Calculated properties

RPA@r²SCAN predicts that HfZrCo$_2$Ni$_2$Zn$_2$ [P$\bar{4}$m2] has a ZrCoNiZn–HfCoNiZn mixing energy (F$\bar{4}$3m endmembers as reference) of -13.21 meV per atom.
DFT (r2SCAN) predicts that a neutral vacant S site (3-fold site) in Rb$_2$CaZn$_2$S$_4$ [C2/m] (36-atom supercell) has a calculated largest energy gap near the Fermi level of 2.083 eV and a calculated highest occupied to lowest unoccupied eigenvalue gap of 2.083 eV.